Computed values

Compound; Symmetry; Theory; Result
Li2ZrSe3; C2/m; PET-OMAD-S (machine-learned potential); "shear modulus (Hill average) 25.58 GPa; Young's modulus (Hill average) 63.26 GPa; highest zone-centre vibration of the computed cell 295.8 cm⁻¹; Poisson's ratio (Hill average) 0.237; longitudinal speed of sound in a polycrystal 3.953 km/s; transverse speed of sound in a polycrystal 2.321 km/s"
GaBP2; No. 26; GGA-PBEsol; "shear modulus (Hill average) 85.08 GPa; Young's modulus (Hill average) 205.4 GPa; Poisson's ratio (Hill average) 0.207; Vickers hardness (empirical estimate) 12.85 GPa; longitudinal speed of sound in a polycrystal 7.747 km/s; transverse speed of sound in a polycrystal 4.709 km/s"